Simulation summary

Task: estimate the r2SCAN meta-GGA result for an ordered alloy formed by replacing 1 out of every 8 Ti atoms with Ir in TiN (titanium nitride) (Fm-3m) (neutral Ti7IrN8 cell of symmetry Fm-3m, in tension along [100], other stresses relaxed).
Answer: volume change (at 1% tensile strain) 0.4 %, volume change (at 1.75% tensile strain) 0.7 %, volume change (at 2.5% tensile strain) 0.9 %, volume change (at 5% tensile strain) 2.0 %, volume change (at 7.5% tensile strain) 3.2 % and volume change (at 10% tensile strain) 4.7 %

Q: What does r2SCAN+rVV10 give for Re_6 cluster on the clean TaC(100) surface (lowest flat-lying form)?
A: The shortest Re-Re distance within the cluster is 2.40 Å, the shortest distance to a surface C atom is 1.97 Å, the net Bader charge on the cluster is -0.13 e, the net Hirshfeld spin moment on the cluster is 0.0 μB and the adhesion energy against the free cluster frozen in this shape (positive if bound) is 20.15 eV.

Q: What does r2SCAN+rVV10//rev-vdW-DF2 give for Co(Me-amd)2 adsorbed on Co/Si-terminated CoSi(100) precovered with 14.1 Si per nm² (1.56 nm² cell, Me-amd: N,N'-dimethylacetamidinate) (remark: the same calculation in rev-vdW-DF2 missed its lab check on clean surfaces; the surface itself rearranges; the energy of spin polarization is rev-vdW-DF2's; the clean surface was searched harder than the layer; the slab's lower magnetic state isn't used; may be bound too weakly, as this method favours another spin)?
A: The change in adsorption energy from the clean surface (positive if weaker) is 1.15 eV.

Q: What does r2SCAN meta-GGA give for an O atom (bonded to 3 In and 1 Ga; 3.21 Å from the defect) at interstitial H (charge -1; as H on metal; nearest metals In at 1.8 Å, In at 1.8 Å, Ga at 3.0 Å, Ga at 3.1 Å and In at 3.3 Å) in a-In-Ga-O (cation ratio In:Ga = 2:1) (remark: not checked against measurements; a learned potential made the glass; usually not the lowest form at this charge; without the cell's charged background, about 0.2 eV higher per unit of positive charge; with the core hole its sign may differ)?
A: The initial-state O 1s binding-energy shift (relative to its element's mean in the defect-free film) is -0.10 eV and the initial-state O 1s binding-energy shift (relative to the same atom without the defect) is 0.08 eV.